First-principles data

When a (010) slab of Sc2Al3 (No. 43) is calculated with r2SCAN meta-GGA, the surface energy is 1.5 J m-2.
We ran Boltzmann equation in r2SCAN+rVV10 on stannite Cu2CdSiTe4 and found that its relative coherence contribution to the lattice thermal conductivity at 300 K (BTE, r2SCAN) is 1.94 %, its ratio of maximum to minimum directional lattice thermal conductivity at 300 K from the Boltzmann transport equation with the r2SCAN functional is 1.27, its lowest directional κL at 300 K (r2SCAN, phonon BTE) is 4.26 W/m-K, its average phonon linewidth-to-frequency ratio at 300 K from the Boltzmann transport equation with r2SCAN is 1.56 % and its average lattice thermal conductivity at 300 K (r2SCAN+rVV10) is 5.02 W/m-K.
We ran r2SCAN meta-GGA on MnGa2S4 (I-4) and found that its largest atomic magnetic moment is 4.21 Bohr magnetons, its Js is 0.00 T and its energy of the lowest non-ferromagnetic order relative to the ferromagnetic state is -7 meV per magnetic atom.
When Bi8Te3 (No. 166) is calculated with Boltzmann equation in r2SCAN+rVV10, the relative coherence contribution to the lattice thermal conductivity at 300 K (BTE, r2SCAN) is 8.49 % and the average phonon linewidth-to-frequency ratio at 300 K from the Boltzmann transport equation with r2SCAN is 1.43 %.
When Ag2MgGeO4 (No. 82) is calculated with Boltzmann equation in the hybrid HSE06, the relative weight of the Wigner coherence term in κ_lat at 300 K (BTE with the HSE06 hybrid functional) is 30.00 %, the HSE06 Boltzmann-transport lattice thermal conductivity anisotropy (highest/lowest direction) at 300 K is 1.19, the smallest principal value of the HSE06 BTE lattice thermal conductivity tensor at 300 K is 0.90 W/m-K, the mean ratio of phonon linewidth to phonon frequency at 300 K from the Boltzmann equation with HSE06 force constants is 6.80 % and the directionally averaged HSE06 κL at 300 K is 1 W/m-K.
We ran strained cells' levels (r2SCAN, without spin-orbit coupling) on Ca6Sn2NF (No. 225) (temperature: 600, bands: hse06, carriers: holes, doping: 19) and found that its DP constant for holes is 3.9 eV.
We ran r2SCAN meta-GGA on Sr6YAl(BO3)6 (No. 148) and found that its ε(0) is 10.
When a (010) slab of Y2GaS (No. 63) is calculated with r2SCAN+rVV10, the work function φ is 2.9 eV.